Simulation summary

A Cl-on-O substitution in a-Si<sub>0.4</sub>N<sub>0.4</sub>O<sub>0.2</sub> was studied in HSE06 hybrid DFT (remark: this method missed its lab check in oxides; a learned potential made the glass), where its standard deviation over sites of the vertical charge transition level above the VBM, charge 0 to +1 equals 0.34 eV. Within HSE06 hybrid DFT, an O-site vacancy in a-O<sub>0.6</sub>Zn<sub>0.2</sub>Sn<sub>0.2</sub> (remark: this method missed its lab check; a learned potential made the glass; only 2 of 6 sites gave a value) is found to have a standard deviation over sites of the vertical charge transition level above the VBM, charge -2 to -1 of 0.17 eV. Within HSE06 hybrid DFT, interstitial Zn in amorphous Si3N4 (remark: this method missed its lab check in oxides; a learned potential made the glass) is found to have a standard deviation over sites of the vertical charge transition level above the VBM, charge +1 to +2 of 0.08 eV, a standard deviation over sites of the vertical charge transition level above the VBM, charge +1 to 0 of 0.18 eV and a standard deviation over sites of the vertical charge transition level above the VBM, charge 0 to +1 of 0.44 eV. Within HSE06 hybrid DFT, a Be-on-La substitution in a-O<sub>0.6</sub>La<sub>0.4</sub> (remark: this method missed its lab check; a learned potential made the glass) is found to have a standard deviation over sites of the vertical charge transition level above the VBM, charge 0 to -1 of 0.37 eV. A Cu interstitial in a-O<sub>0.6667</sub>Zr<sub>0.3333</sub> was studied in HSE06 hybrid DFT (remark: this method missed its lab check; a learned potential made the glass; only 2 of 6 sites gave a value), where its standard deviation over sites of the vertical charge transition level above the VBM, charge 0 to -1 equals 0.01 eV. A Ta-on-Si substitution in a-O<sub>0.6667</sub>Si<sub>0.3333</sub> was studied in HSE06 hybrid DFT (remark: this method missed its lab check; a learned potential made the glass; HSE06 spreads holes too much in silica; often inside a band), where its standard deviation over sites of the vertical charge transition level above the VBM, charge 0 to -1 equals 0.21 eV. Within HSE06 hybrid DFT, a W-on-Al substitution in a-O<sub>0.625</sub>Al<sub>0.25</sub>Si<sub>0.125</sub> (remark: this method missed its lab check; a learned potential made the glass; HSE06 spreads holes too much in silica; often inside a band) is found to have a standard deviation over sites of the vertical charge transition level above the VBM, charge 0 to -1 of 0.20 eV. Within HSE06 hybrid DFT, a P-on-O substitution in a-O<sub>0.5714</sub>In<sub>0.1429</sub>Ga<sub>0.1429</sub>Zn<sub>0.1429</sub> (remark: this method missed its lab check; a learned potential made the glass) is found to have a standard deviation over sites of the vertical charge transition level above the VBM, charge 0 to +1 of 0.42 eV and a standard deviation over sites of the vertical charge transition level above the VBM, charge -1 to 0 of 0.17 eV. An Au interstitial in a-O<sub>0.6</sub>Al<sub>0.4</sub> was studied in HSE06 hybrid DFT (remark: this method missed its lab check; a learned potential made the glass; only 3 of 6 sites gave a value), where its standard deviation over sites of the vertical charge transition level above the VBM, charge +1 to 0 equals 0.29 eV. Within HSE06 hybrid DFT, a N self-interstitial in a-O<sub>0.4545</sub>Si<sub>0.3636</sub>N<sub>0.1818</sub> (remark: this method missed its lab check in oxides; a learned potential made the glass; HSE06 spreads holes too much in silica; often inside a band) is found to have a standard deviation over sites of the vertical charge transition level above the VBM, charge 0 to +1 of 0.51 eV. Within HSE06 hybrid DFT, a Cu interstitial in a-O<sub>0.6667</sub>Hf<sub>0.1667</sub>Si<sub>0.1667</sub> (remark: this method missed its lab check; a learned potential made the glass) is found to have a standard deviation over sites of the vertical charge transition level above the VBM, charge +2 to +1 of 0.49 eV, a standard deviation over sites of the vertical charge transition level above the VBM, charge 0 to +1 of 0.42 eV, a standard deviation over sites of the vertical charge transition level above the VBM, charge 0 to -1 of 0.17 eV and a standard deviation over sites of the vertical charge transition level above the VBM, charge -1 to 0 of 0.66 eV. A Co-on-Al substitution in a-O<sub>0.625</sub>Al<sub>0.25</sub>Hf<sub>0.125</sub> was studied in HSE06 hybrid DFT (remark: this method missed its lab check; a learned potential made the glass), where its standard deviation over sites of the vertical charge transition level above the VBM, charge +1 to 0 equals 0.49 eV, its standard deviation over sites of the vertical charge transition level above the VBM, charge 0 to -1 equals 0.59 eV, its standard deviation over sites of the vertical charge transition level above the VBM, charge -1 to 0 equals 0.22 eV and its standard deviation over sites of the vertical charge transition level above the VBM, charge -2 to -1 equals 0.26 eV.